DFT results

Sn4TeSe3 in Pm; HSE06 with spin-orbit coupling; difference between the direct and fundamental band gaps (HSE06+SOC) 0.31 eV; HSE06 band gap reduction due to spin-orbit coupling 0.12 eV
PbGe3S4 in Pm; HSE06 with spin-orbit coupling; difference between the direct and fundamental band gaps (HSE06+SOC) 0.54 eV; HSE06 band gap reduction due to spin-orbit coupling 0.32 eV
MgMoAs2 in P6_3/mmc; HSE06 with spin-orbit coupling; difference between the direct and fundamental band gaps (HSE06+SOC) 0.80 eV; HSE06 band gap reduction due to spin-orbit coupling 0.01 eV
grumiplucite (Bi2HgS4); HSE06 with spin-orbit coupling; difference between the direct and fundamental band gaps (HSE06+SOC) 0.00 eV; HSE06 band gap reduction due to spin-orbit coupling 0.35 eV